The band of the bend of OH bonded to Si (the higher in wavenumber of 2 such; one mode per cell) at the reacting site after the step Hf-O-H* + SiCl4 → Hf-O-SiCl3* + HCl (earlier: HfCl4 binds at O-H and loses Cl as HCl, then H2O replaces the grafted group's Cl with OH, releasing HCl (three times)) on α-cristobalite SiO₂(101) surface with 4.9 single silanol groups per nm² (computational cell 1.6 nm² in area) was studied in PBEsol (remark: such values missed their lab check in r2SCAN+rVV10; the product may have lower forms), where its harmonic wavenumber equals 1066 cm-1. Within ωB97M-V/C-PCM//B3LYP-D4, the aqueous cleavage of the Si-O bond of C8H24O4Si4 (SMILES C[Si]1(C)O[Si](C)(C)O[Si:1](C)(C)[O:2][Si](C)(C)O1, between its mapped atoms) by OH⁻ (microsolvated by 3 extra waters, 1 mol/L etchant, associative route) (remark: this method missed its lab check) is found to have a Gibbs energy barrier at 25 °C (largest rise from the reactants or any minimum reached first) of 88.1 kJ/mol and a log10 of the Eyring rate per bond in s⁻¹ (25 °C, 1 mol/L of etchant) of -2.6. Within PBEsol, polar Pca2₁ Hf₀.₅Zr₀.₅O₂ containing Mg on 3.12% of cation sites together with compensating O-site vacancies on 1.56% of O sites (biaxially strained (+2%) (111) film, single Zr₁₆Hf₁₅MgO₆₃ SQS, coherent polarization reversal through the tetragonal structure) (remark: not checked against measurements) is found to have a switching barrier of 32.2 meV per formula unit, an energy of the reversed state relative to the start, with the dopants left in place of 4.5 meV per formula unit and a spontaneous polarization (half the charge switched along c) of 44.8 μC/cm². 2H-MoS₂ (P63/mmc) with 12.5% of the Mo atoms replaced by Re (2.3×10²¹ cm⁻³) (layered bulk crystal, periodic neutral dopants, pristine r2SCAN+rVV10 cell, no SOC) was studied in LAK on r2SCAN+rVV10 geometries (remark: not checked against measurements), where its share of the conduction band edge on Re equals 15 % and its spin splitting of the conduction band edge (minority minus majority) equals 0.116 eV. Within RPBE//r2SCAN+rVV10, the removal of one surface atom as H2O(g) on hydroxylated anatase TiO₂(001) (4.7 nm⁻² terminal OH) with 1.6 nm⁻² adsorbed HCl (periodic surface cell, 1.28 nm² in area) (remark: not checked against measurements; an upper bound) is found to have a removal energy (at the easiest site found, with any ligands taken from the surface) of 0.29 eV. a pair of neutral F and Ga atoms in vacuum (lowest-energy electronic solution found, head-on encounter, energy as E_CM) was studied in scalar-relativistic Hartree-Fock (remark: not checked against measurements), where its distance of closest approach (at 1 eV) equals 1.338 Å, its distance of closest approach (at 3 eV) equals 1.292 Å, its distance of closest approach (at 10 eV) equals 1.187 Å, its distance of closest approach (at 30 eV) equals 1.037 Å, its distance of closest approach (at 100 eV) equals 0.827 Å and its distance of closest approach (at 300 eV) equals 0.605 Å. Within ωB97X-D3(BJ), gaseous Ir(NH2)3 (name: triamidoiridium) is found to have a Ir-N distance (center to ligand) of 1.849 Å and a N-Ir-N angle of 120 degrees. Within binary-encounter-Bethe (BEB) theory on Hartree-Fock orbitals with an ωB97M-V threshold, gaseous RuO(OH) (name: hydroxooxoruthenium) (remark: not checked against measurements; Hartree-Fock's electronic state may differ from DFT's; a ground state's spin is unsure) is found to have a total electron-impact ionization cross section at 70 eV of 7.94 Å², a total electron-impact ionization cross section at 100 eV of 8.09 Å², a total electron-impact ionization cross section at 200 eV of 6.95 Å², a total electron-impact ionization cross section at 500 eV of 4.36 Å² and a total electron-impact ionization cross section at 1000 eV of 2.72 Å². Within RPBE ΔSCF on r2SCAN+rVV10 geometries, a surface Ru atom (bonded to 9 Ru, and to C of the adsorbate; 1.2 Å below the adsorbate-free surface's top heavy atom) beside intact adsorbed thiophene on O-precovered Ru(0001) (0.25 ML, hcp sites, 2×2) (coverage = 0.99/nm2) (remark: its lab check passed, but had no case like this; partly dissociated, with a bond stretched by over 18%; a bond of the surface opens) is found to have a core-level Ru 3d5/2 binding energy (from the Fermi level, calibrated to one measured line) of 279.61 eV and a core-level Ru 3d5/2 binding-energy shift (relative to the substrate's own line) of -0.38 eV. [FeCl₃(H₂O)₃] (solvent: water) (distorted octahedral, sextet) was studied in B3LYP-D4/C-PCM with no outer waters, where its highest harmonic wavenumber equals 3818 cm-1. SF₆ adsorbed on the clean AlN(101̄0) surface (coverage 1.08 per nm², reacted: split into SF3 (on N) and 3 × F (on Al), 3 S-F bonds opened) was studied in rev-vdW-DF2//r2SCAN+rVV10 (remark: not checked against measurements; other products may be lower), where its reactive adsorption energy from the gas (negative if exothermic) equals -5.19 eV. Within ωB97X-D3(BJ), gaseous Y(EtCp)⁻ (doublet, anion of: (ethylcyclopentadienyl)yttrium) is found to have a shortest Y-C distance (center to ligand) of 2.547 Å and a longest Y-C distance (center to ligand) of 2.676 Å. Within PBEsol on rescaled r2SCAN geometries (VASP), the Sb vacancy at the antiphase boundary on (110) in GaSb (F-43m) (charge +1) (remark: not checked against measurements) is found to have a segregation energy (on the site nearest the fault plane, negative if bound) of -0.545 eV. Within HSE06 on r2SCAN geometries, an In atom (bonded to 6 O at 2.02 to 2.28 Å) in a-In–Ga–Zn–O with cation ratio In:Ga:Zn = 5:1:3 (defect-free, melt-quenched sample 1) (remark: such values missed their lab check, which had only other elements; a learned potential made the glass; the sign means little, as η is near 1) is found to have a quadrupole coupling C_Q of ¹¹⁵In of -167 MHz. Within r2SCAN on r2SCAN+rVV10 geometries, the reaction Si-Si + NH3 → Si-NH2 + H-Si of one molecule with one Si-Si bond in x = 1.5 composition of a-SiOₓ modeled by Si₄₄O₆₆ (typical-bond average, N = 3) (remark: barely checked against measurements; the glass is a bond-switching model; probably about 0.2 eV too low, to judge by coupled cluster on molecules; many such bonds gave no path) is found to have a transition-state energy (relative to the free gas and the empty glass) of 2.80 eV. Within PBEsol, Hf₀.₅Zr₀.₅O₂:Nb,N (P21/c monoclinic) with 6.25% cation-site Nb and 3.12% anion-site N (unstressed, disorder represented by a single Hf₁₅Zr₁₅Nb₂O₆₂N₂ quasirandom cell) (remark: not checked against measurements) is found to have a shortest edge of the pseudocubic cell of 5.106 Å, a middle edge of the pseudocubic cell of 5.179 Å and a longest edge of the pseudocubic cell of 5.289 Å. the gas-phase reaction Bi(SH)3 → Bi(SH)2 + SH was studied in PBE0-D3(BJ), where its Bi-S distance to the leaving ligand in the reactant equals 2.518 Å, its total Wiberg-Mayer bond order to the leaving ligand equals 0.92, its relaxed force constant of the bond that breaks equals 160 N/m, its Bader charge on the leaving ligand in the reactant equals -0.40 e and its electronic dissociation energy to unrelaxed fragments equals 249 kJ/mol. the gas-phase reaction V(NMe2)4 → VH(NMe2)3 + MeN=CH2 was studied in transition-state theory on PBE0-D3(BJ) (remark: not checked against measurements), where its log10 of the high-pressure rate constant in s⁻¹ (200 °C) equals -10.3, its log10 of the high-pressure rate constant in s⁻¹ (300 °C) equals -6.1 and its log10 of the high-pressure rate constant in s⁻¹ (400 °C) equals -3.1. a freestanding (101̄0)-oriented film of wurtzite ZnO (P63mc, 6 cation layers thick) ((2×1) surface cell of 34 Å², 1 NH₃ adsorbed per side) was studied in r2SCAN+rVV10 (remark: not checked against measurements; sensitive to the arrangement of H), where its mean bond length in cation layer 1 (counted from the face with the higher vacuum level) equals 1.952 Å, its mean bond length in cation layer 2 (counted from the face with the higher vacuum level) equals 1.969 Å, its mean bond length in cation layer 3 (counted from the face with the higher vacuum level) equals 1.969 Å, its mean bond length in cation layer 4 (counted from the face with the higher vacuum level) equals 1.969 Å, its mean bond length in cation layer 5 (counted from the face with the higher vacuum level) equals 1.969 Å and its mean bond length in cation layer 6 (counted from the face with the higher vacuum level) equals 1.952 Å. Within PBE0-D3(BJ)//ωB97X-D3(BJ), gas-phase dissociative attachment (e + SnH₂(CO) → CO + SnH₂⁻) (remark: not checked against measurements) is found to have a thermochemical threshold energy at 0 K of -0.69 eV. Within r2SCAN, Sn-doped Σ9 (221)[11̄0] symmetric tilt grain boundary in bcc Mo (solute replacing Mo at 2.3 Å from the GB plane, coverage of 1 atom per 0.89 nm²) (remark: this method missed its lab check) is found to have a segregation energy from a substitutional site in bulk Mo (negative if bound) of -0.59 eV. An In atom (neighbours O at 2.15, 2.16, 2.17 and 2.17 Å; nearest metal In at 3.24 Å; 1.95 Å from the defect) with the most spin in its sphere at an O vacancy (charge +1; the missing O was bonded to 3 In; nearest metals In at 2.0 Å, In at 2.2 Å, In at 2.3 Å, In at 3.1 Å and In at 3.6 Å) in a-In–Ga–Zn–O with cation ratio In:Ga:Zn = 10:1:1 was studied in r2SCAN (remark: not checked against measurements; a learned potential made the glass; it may ionize in a larger cell; this method's Ga and In couplings were 30 to 70% too small in two measured radicals; the isotropic part lacks core polarization; this form is never the stable one in HSE06), where its isotropic ¹¹⁵In hyperfine coupling equals 2415 MHz, its principal ¹¹⁵In hyperfine value (smallest in size) equals 2345 MHz, its principal ¹¹⁵In hyperfine value (middle in size) equals 2352 MHz and its principal ¹¹⁵In hyperfine value (largest in size) equals 2548 MHz. Within B2GP-PLYP-D3(BJ)//ωB97X-D3(BJ), the gas-phase dissociative electron attachment e⁻ + GeMe2(OH)2 → GeMe(OH)2⁻ + CH3 (remark: not checked against measurements) is found to have a thermochemical threshold energy at 0 K of 1.58 eV. the reaction IrBr₃(g) + e⁻ → IrBr₂⁺(g) + Br(g) + 2e⁻ was studied in r2SCAN-D4//ωB97X-D3(BJ) (remark: not checked against measurements; a ground state's spin is unsure), where its thermochemical threshold energy at 0 K equals 11.70 eV. the gas-phase reaction cymene → cyclo[C(CH3)CHCHC(CHCH3)CHCH] + CH3 (cymene: p-cymene) was studied in RPBE//PBE0-D3(BJ), where its reaction enthalpy at 298 K equals 265.3 kJ/mol. Within r2SCAN+rVV10, the reaction O-Hf(NMe2)3* + H2O → O-Hf(NMe2)2(OH)* + HNMe2 (co-reactant's ligand exchange; following O-H* + Hf(NMe2)4 → O-Hf(NMe2)3* + HNMe2; the grafted Hf is bonded to one O and one OH of the surface) on a-HfO₂ with 6.7 OH/nm² (slab model with a 1.19 nm² lateral cell) (remark: one patch of a glass that a learned potential made) is found to have a H-N distance at the transition state (a bond that the reaction forms) of 1.31 Å, a Hf-O distance at the transition state (a bond that the reaction forms) of 3.61 Å, a O-H distance at the transition state (a bond that the reaction breaks) of 1.20 Å, a Hf-N distance at the transition state (a bond that the reaction breaks) of 2.20 Å and a lower bound on the transition state's imaginary frequency of 508 cm-1. Within r2SCAN, a Zn atom (bonded to 4 O; 3.54 Å from the defect) at an O vacancy (charge +2; the missing O was bonded to 3 Ga; nearest metals Ga at 1.7 Å, Ga at 2.1 Å, Ga at 2.7 Å, Ga at 2.7 Å and In at 3.3 Å) in non-crystalline InGaZnO₄ formed by cooling at 3 kelvin per picosecond (remark: not checked against measurements; a learned potential made the glass; includes a lasting rearrangement of the glass; without the cell's charged background, about 0.2 eV higher per unit of positive charge; with the core hole its sign may differ) is found to have an initial-state Zn 1s binding-energy shift (relative to its element's mean in the defect-free film) of -0.64 eV and an initial-state Zn 1s binding-energy shift (relative to the same atom without the defect) of -0.06 eV. Within PBE0-D3(BJ)//ωB97X-D3(BJ), the gas-phase dissociative ionization e⁻ + NiCl2(AsH3) → NiCl2⁺ + AsH3 + 2 e⁻ (remark: not checked against measurements; a ground state's spin is unsure) is found to have a thermochemical threshold energy at 0 K of 11.95 eV. Slip by 1/3[2-1-10] on (0001) in CdSe (P63mc) (in the shuffle set) was studied in HSE06 on r2SCAN geometries (remark: not checked against measurements), where its unstable stacking fault energy (relaxed only along the normal) equals 541 mJ/m². Within r2SCAN, an O-vacancy complex with 2 N in place of 2 neighboring O, near the interface between amorphous Al₂O₃ and the amorphous InGaZnO₄ beneath it (distance from interface 1 into the amorphous Al₂O₃: 0.6 Å) (remark: one site in one model; a nearby site is lower; a lower state of another sort isn't counted; the defect moves or rebonds away from this site; includes a wider rearrangement of the stack; the same calculation in HSE06 missed its lab check) is found to have a transition level above valence band of amorphous InGaZnO4 (+4/+1) of 0.85 eV and a transition level above valence band of amorphous InGaZnO4 (+4/0) of 0.88 eV. Within r2SCAN-D4//ωB97X-D3(BJ), the gas-phase dissociative electron attachment e⁻ + MoCp(allyl)(CO)2 → MoCp(CO)2⁻ + allyl (remark: not checked against measurements) is found to have a thermochemical threshold energy at 0 K of 1.56 eV. tetragonal P42/nmc ZrO₂ with Ba substituting 6.25% of the cation sites and charge-compensating vacancies on 3.12% of the O sites (unstressed, disorder represented by a single Zr₃₀Ba₂O₆₂ quasirandom cell) was studied in r2SCAN (remark: not checked against measurements; the tetragonal cell is distorted, and is tetragonal only on average), where its shortest edge of the pseudocubic cell equals 5.137 Å, its middle edge of the pseudocubic cell equals 5.154 Å and its longest edge of the pseudocubic cell equals 5.250 Å.